Calculated properties

| crystal | space group | theory | remark | maximum zone-center phonon frequency (no LO-TO splitting) [cm-1] |
|---|---|---|---|---|
| SiGe$_{5}$P$_{8}$ | Pm, monoclinic | MACE-MPA-0 (machine-learned potential) | without LO-TO splitting | 451 |